Computed values

CdHg₂Zn₃Te₆ in Cm, neutral Zn monovacancy (V_{Zn}) (site 1 of 3), calculated in a cell of 36 atoms by HSE06 -> theoretical widest gap in the density of states around EF 1.218 eV, theoretical electronic gap between occupied and empty levels 0.000 eV
ordered Si₀.₅Ge₀.₄Sn₀.₁ in C2 by HSE06 (remark: doubtful: differences from other cells or methods may come from unequal k-meshes, smearings or other settings) -> theoretical widest gap in the density of states around EF 0.952 eV
ordered CdS₀.₆Se₀.₄ in Cm, substitutional As on the S site (As_{S}) (site 1 of 2), 1-in-9 replacement by LDA -> theoretical widest gap in the density of states around EF 0.491 eV, theoretical electronic gap between occupied and empty levels 0.000 eV
LaAgGeTe3 in P21/m by HSE06 -> theoretical widest gap in the density of states around EF 1.468 eV, theoretical electronic gap between occupied and empty levels 1.468 eV
TaVO5 in Pnma, Ru substituting for Ta, 1 in 4 by r²SCAN -> theoretical widest gap in the density of states around EF 0.656 eV, theoretical electronic gap between occupied and empty levels 0.656 eV
YTlSeTe in R3m, neutral Se self-interstitial (Seᵢ), calculated in a cell of 28 atoms by PBEsol -> theoretical widest gap in the density of states around EF 0.692 eV, theoretical electronic gap between occupied and empty levels 0.692 eV
CdRhF₆ in R3̄, neutral Rh monovacancy (V_{Rh}), calculated in a cell of 32 atoms by HSE06 -> theoretical widest gap in the density of states around EF 1.863 eV, theoretical electronic gap between occupied and empty levels 0.000 eV, total spin magnetic moment of the cell 7 μ_B, maximum site-projected spin moment 0.882 μ_B
Ca₂Ga₂O₅ in Ima2, substitutional Cu on the Ca site (Cu_{Ca}), 1-in-8 replacement by HSE06 -> theoretical widest gap in the density of states around EF 3.326 eV, theoretical electronic gap between occupied and empty levels 3.326 eV, total spin magnetic moment of the cell 1 μ_B, maximum site-projected spin moment 0.748 μ_B